crystal  space group  case  theory  remark  result
amorphous Si4O5N2  -  one CO molecule  r2SCAN+rVV10  not checked against measurements; a learned potential made the glass; for the intact gas, which may also react with the glass  barrier to permeation (highest point of the easiest path through the glass, relative to the free gas, median over 5 cells) 1.54 eV; barrier to permeation with zero-point energy (highest point of the easiest path through the glass, relative to the free gas, median over 5 cells) 1.60 eV
AlH2(N(CH3)3) adsorbed on Ru(0001)  -  -  rev-vdW-DF2  this method missed its lab check  formation energy (against Al(s), CH4(g), NH3(g) and H2(g)) -0.96 eV
gas-phase electron-impact dissociative ionization e + NiCl2(AsH3) → NiCl(AsH3)⁺ + Cl + 2e  -  -  ωB97M-V//ωB97X-D3(BJ)  not checked against measurements  thermochemical threshold energy at 0 K 11.21 eV
the gas-phase reaction SiCl2I2 → SiCl2I + I  -  -  ωB97M(2)//PBE0-D3(BJ)  -  reaction enthalpy at 298 K 294.1 kJ/mol
lithium aluminide  Fd-3m  V_Li  LAK + defect scattering theory  not checked against measurements; may not be converged with the cell's size  residual resistivity in the dilute limit 9.41 μΩ cm per at.%
Cu  Fm-3m  free-standing 0.99 nm diameter [111] nanowire, 42 atoms per repeat  RPBE on rescaled r2SCAN geometries  this method missed its lab check on elements' work functions  work function 4.11 eV
wurtzite GaN doped with 8.33% In on the cation sites  -  (0001) film at -3% biaxial strain, one quasi-random Ga44In4N48 cell  r2SCAN+rVV10  -  effective coordination number of Ga 4.0; mean bond length of Ga 1.920 Å; effective coordination number of In 4.0; mean bond length of In 2.085 Å; effective coordination number of N 3.9; mean bond length of N 1.928 Å
platinum dialuminide  Fm-3m  off-center substitutional O at the Pt site  DFT-PBEsol  not checked against measurements  formation energy relative to that of O's most stable site (extreme Pt-rich limit, where a native defect costs no energy) 0.00 eV; formation energy relative to that of O's most stable site (extreme Al-rich limit, where a native defect costs no energy) 0.00 eV; formation energy relative to that of O's most stable site (chemical potentials midway between their two extremes) 0.00 eV